Computed values

Calculations on the (113) surface of BiMg7Ta16O48 (Fmmm) with r2SCAN meta-GGA yield an E_surf of 1.42 J/m^2.
Calculations on a (10-17)-oriented surface of rhombohedral KCu4Se2 (R-3m, No. 166) with r2SCAN meta-GGA yield an E_surf of 0.28 J/m^2.
With r²SCAN+rVV10, we obtain for a (301)-oriented surface of orthorhombic BaCaBi3 (Pnna, No. 52) an E_surf of 0.58 J/m^2.
With r²SCAN+rVV10, we obtain for the (210) surface of luzonite-type In3GaAs4 (P-43m) an E_surf of 0.92 J/m^2.